DFT results

When B substituting for C paired with Mg substituting for Si in 4H-silicon carbide (on the hexagonal site of Si and the quasi-cubic site of C, net spin 2 μB at charge +1 and 1 μB at charge 0, in a metastable form at charge +1) is calculated with HSE06 hybrid DFT (remark: one charge is never the lowest (negative U); such energies were too low in their lab check), the vertical emission energy for recombination of a conduction band electron with the defect in charge state +1 is 2.55 eV and the E_abs for hole photoemission to the valence band from q = +1 (vertical) is 0.59 eV.
We ran HSE06 hybrid DFT on Co substituting for Al in α-alumina (space group R-3c, rhombohedral) (net spin 2 μB at charge 0 and 3 μB at charge -1, in a metastable form at charge 0) (remark: a lower electronic state was found; such energies were too low in their lab check) and found that its vertical emission energy for recombination of a conduction band electron with the defect in charge state 0 is 4.09 eV, its optical ionization energy (vertical) for electron detrapping from charge -1 is 6.82 eV, its vertical emission energy for radiative hole capture at charge state -1 is 1.29 eV and its E_abs for hole photoemission to the valence band from q = 0 (vertical) is 4.02 eV.
We ran DD-r²SCAN on a substitutional S impurity paired with the H interstitial in cubic diamond (carbon) (net spin 0 μB at charge +1 and 1 μB at charge 0) (remark: such values missed their lab check) and found that its vertical emission energy for recombination of a conduction band electron with the defect in charge state +1 is 1.05 eV, its optical ionization energy (vertical) for electron detrapping from charge 0 is 2.01 eV, its vertical emission energy for radiative hole capture at charge state 0 is 3.57 eV and its E_abs for hole photoemission to the valence band from q = +1 (vertical) is 4.54 eV.
We ran DD-r²SCAN on Li substituting for Zn paired with N substituting for O in IGZO (space group P2/m, monoclinic) (with its cations ordered, on the O site with 2 Ga + 2 Zn neighbours at a mean 2.03 Å, net spin 2 μB at charge +2 and 1 μB at charge +1, in a metastable form at charge +2) (remark: one charge is never the lowest (negative U); such values missed their lab check) and found that its vertical emission energy for recombination of a conduction band electron with the defect in charge state +2 is 0.93 eV, its optical ionization energy (vertical) for electron detrapping from charge +1 is 4.04 eV and its E_abs for hole photoemission to the valence band from q = +2 (vertical) is 3.15 eV.
When Ru substituting for Ti in rutile titanium dioxide (space group P42/mnm, tetragonal) (net spin 2 μB at charge +2 and 3 μB at charge +1) is calculated with r2SCAN meta-GGA (remark: depends on the cell's size; such energies were too low in their lab check), the vertical emission energy for recombination of a conduction band electron with the defect in charge state +2 is 1.46 eV.
When Au substituting for Zn in wurtzite zinc oxide (space group P63mc, hexagonal) (net spin 1 μB at charge +2 and 0 μB at charge +1) is calculated with HSE06 hybrid DFT (remark: such energies were too low in their lab check), the vertical emission energy for recombination of a conduction band electron with the defect in charge state +2 is 1.78 eV and the E_abs for hole photoemission to the valence band from q = +2 (vertical) is 0.76 eV.
When B substituting for Si paired with C substituting for Si in β-silicon nitride (net spin 2 μB at charge +1 and 1 μB at charge 0, in a metastable form at charge 0) is calculated with r2SCAN meta-GGA (remark: such energies were too low in their lab check), the vertical emission energy for recombination of a conduction band electron with the defect in charge state +1 is 3.76 eV and the E_abs for hole photoemission to the valence band from q = +1 (vertical) is 1.23 eV.
When interstitial Zr in monoclinic ZrO2 (space group P21/c) (net spin 0 μB at charge +2 and 1 μB at charge +1) is calculated with HSE06 hybrid DFT (remark: a lower electronic state was found; the host also self-traps holes; such energies were too low in their lab check), the vertical emission energy for radiative hole capture at charge state +1 is 3.29 eV and the E_abs for hole photoemission to the valence band from q = +2 (vertical) is 4.73 eV.
We ran r2SCAN meta-GGA on Sb on Si's site next to a vacancy of Si in zinc-blende SiGe (space group F-43m) (an ordered alloy, net spin 0 μB at charge +1 and 1 μB at charge 0) (remark: the same atoms are lower as another defect; the spin is unsure; such energies were too low in their lab check) and found that its vertical emission energy for recombination of a conduction band electron with the defect in charge state +1 is 0.64 eV, its optical ionization energy (vertical) for electron detrapping from charge 0 is 0.73 eV and its E_abs for hole photoemission to the valence band from q = +1 (vertical) is 0.13 eV.
We ran DD-r²SCAN on C substituting for Al in 2H-aluminum nitride (net spin 1 μB at charge +2 and 0 μB at charge +1) (remark: such values missed their lab check) and found that its vertical emission energy for recombination of a conduction band electron with the defect in charge state +2 is 4.28 eV and its E_abs for hole photoemission to the valence band from q = +2 (vertical) is 2.37 eV.
When a vacancy of Hf next to interstitial H in monoclinic HfO2 (space group P21/c) (net spin 0 μB at charge +1 and 1 μB at charge 0, in a metastable form at charge 0) is calculated with r2SCAN meta-GGA (remark: such energies were too low in their lab check), the vertical emission energy for recombination of a conduction band electron with the defect in charge state +1 is 0.21 eV.
We ran HSE06 hybrid DFT on C substituting for O in ordered Hf0.5Zr0.5O2 (space group Pc, monoclinic) (on the O site with 2 Hf + 2 Zr neighbours at a mean 2.19 Å, net spin 0 μB at charge +2 and 1 μB at charge +1, in a metastable form at charge +2) (remark: one charge is never the lowest (negative U); such energies were too low in their lab check) and found that its vertical emission energy for recombination of a conduction band electron with the defect in charge state +2 is 1.49 eV and its optical ionization energy (vertical) for electron detrapping from charge +1 is 4.21 eV.
When N substituting for O in cubic yttrium oxide (space group Ia-3, cubic) (net spin 0 μB at charge +1 and 1 μB at charge 0) is calculated with DD-r²SCAN (remark: one charge is never the lowest (negative U); the spin is unsure; a lower electronic state was found; such values missed their lab check), the vertical emission energy for recombination of a conduction band electron with the defect in charge state +1 is 0.28 eV.
When a vacant La site in rhombohedral perovskite lanthanum aluminate (net spin 2 μB at charge -1 and 1 μB at charge -2) is calculated with HSE06 hybrid DFT (remark: such energies were too low in their lab check), the vertical emission energy for recombination of a conduction band electron with the defect in charge state -1 is 3.60 eV and the E_abs for hole photoemission to the valence band from q = -1 (vertical) is 1.86 eV.
We ran HISS on a vacancy of N in BN (space group F-43m) (net spin 1 μB at charge +2 and 0 μB at charge +1) (remark: such values missed their lab check) and found that its vertical emission energy for recombination of a conduction band electron with the defect in charge state +2 is 4.36 eV, its optical ionization energy (vertical) for electron detrapping from charge +1 is 6.63 eV and its E_abs for hole photoemission to the valence band from q = +2 (vertical) is 2.29 eV.
We ran r2SCAN meta-GGA on Li substituting for Ga paired with the F interstitial in wurtzite gallium nitride (space group P63mc, hexagonal) (net spin 0 μB at charge +1 and 1 μB at charge 0) (remark: the same atoms are lower as another defect; the spin is unsure; may be a broken-symmetry spin state; one charge would lose its carrier to a band; such energies were too low in their lab check) and found that its vertical emission energy for recombination of a conduction band electron with the defect in charge state +1 is 1.93 eV and its E_abs for hole photoemission to the valence band from q = +1 (vertical) is 0.43 eV.
We ran HSE06 hybrid DFT on a substitutional Ge impurity paired with a substitutional Pt impurity in diamond cubic silicon (space group Fd-3m, cubic) (net spin 0 μB at charge +2 and 1 μB at charge +1) (remark: the pair isn't bound at some charges; such energies were too low in their lab check) and found that its vertical emission energy for recombination of a conduction band electron with the defect in charge state +2 is 0.92 eV and its E_abs for hole photoemission to the valence band from q = +2 (vertical) is 0.22 eV.
When Bi substituting for In in zinc-blende indium phosphide (space group F-43m, cubic) (net spin 0 μB at charge +2 and 1 μB at charge +1) is calculated with r2SCAN meta-GGA (remark: such energies were too low in their lab check), the vertical emission energy for recombination of a conduction band electron with the defect in charge state +2 is 0.83 eV and the E_abs for hole photoemission to the valence band from q = +2 (vertical) is 0.20 eV.
We ran HSE06 hybrid DFT on the H interstitial in calcium fluoride (space group Fm-3m, cubic) (net spin 1 μB at charge 0 and 0 μB at charge -1) (remark: one charge is never the lowest (negative U); such energies were too low in their lab check) and found that its vertical emission energy for recombination of a conduction band electron with the defect in charge state 0 is 1.64 eV, its optical ionization energy (vertical) for electron detrapping from charge -1 is 5.89 eV, its vertical emission energy for radiative hole capture at charge state -1 is 3.55 eV and its E_abs for hole photoemission to the valence band from q = 0 (vertical) is 7.81 eV.
We ran HISS on Ga on the As site in zinc-blende gallium arsenide (net spin 3 μB at charge +1 and 2 μB at charge 0) (remark: the spin is unsure; such values missed their lab check) and found that its vertical emission energy for recombination of a conduction band electron with the defect in charge state +1 is 1.16 eV and its E_abs for hole photoemission to the valence band from q = +1 (vertical) is 0.56 eV.
We ran r2SCAN meta-GGA on Mo substituting for In paired with a vacant In site in bixbyite indium oxide (on the In site with 6 O neighbours at a mean 2.18 Å and the In site with 6 O neighbours at a mean 2.19 Å, net spin 1 μB at charge +1 and 0 μB at charge 0) (remark: one charge is never the lowest (negative U); such energies were too low in their lab check) and found that its vertical emission energy for recombination of a conduction band electron with the defect in charge state +1 is 0.43 eV.
We ran r2SCAN meta-GGA on Cr on La's site in hexagonal La2O3 (space group P-3m1) (net spin 0 μB at charge +3 and 1 μB at charge +2) (remark: such energies were too low in their lab check) and found that its vertical emission energy for recombination of a conduction band electron with the defect in charge state +3 is 2.47 eV.
When a vacant Zn site in zinc-blende ZnS (net spin 1 μB at charge -1 and 0 μB at charge -2) is calculated with HSE06 hybrid DFT (remark: one charge is never the lowest (negative U); such energies were too low in their lab check), the vertical emission energy for recombination of a conduction band electron with the defect in charge state -1 is 2.10 eV, the optical ionization energy (vertical) for electron detrapping from charge -2 is 2.77 eV, the vertical emission energy for radiative hole capture at charge state -2 is 0.61 eV and the E_abs for hole photoemission to the valence band from q = -1 (vertical) is 1.27 eV.
We ran HISS on Cd substituting for Ga in monoclinic gallium oxide (on the Ga site with 6 O neighbours at a mean 2.00 Å, net spin 2 μB at charge +1 and 1 μB at charge 0) (remark: such values missed their lab check) and found that its vertical emission energy for recombination of a conduction band electron with the defect in charge state +1 is 2.86 eV and its optical ionization energy (vertical) for electron detrapping from charge 0 is 5.29 eV.